First-principles data

At the DFT-PBE level, hexagonal vanadium diboride shows a formation energy of -0.74 eV atom⁻¹. Measurements on VB2 (P6/mmm) find a formation enthalpy of -203.67 kJ/mol (298 K).
At the HSE06@PBE level, Ga8Se5S3 [P3m1] (-4.5% biaxial (0001) strain at constant perpendicular cell length) shows a computed band gap Eg of 2.02 eV.
At the PW91 level, Ag2S (disilver sulfide) [Fm-3m] (remark: doubtful: it includes the strain energy of another functional's geometry) shows a total energy with respect to the Cmcm structure of 74.14 meV atom⁻¹.
At the DFT-PBE level, WTa5C2N4 [Cm] shows a density of states within about 0.4 eV of the Fermi energy of 0.148 states/eV per atom.
At the PET-OMat-S (machine-learned potential) level, CuAu-ordered GaAlAs2 [P-4m2] (+1% uniaxial strain along [001]) shows an atomic volume of 23.8 Å³/atom.
At the rev-vdW-DF2 level, Pd2LaP2 [I4/mmm] (biaxial ε∥ = +3.6%, (001) plane) shows a computed band gap Eg of 0.00 eV.
According to HSE06@PBE, GaLuO3 [P6_3/mmc] (biaxial ε∥ = -0.5%, (0001) plane) has a computed band gap Eg of 4.45 eV.
At the DFT-PBEsol level, anatase-type tin(IV) oxide shows an electron band mass of 0.22 m_e. In the lab, SnO2 (P42/mnm) shows an electron mass of 0.3 m_e (density-of-states).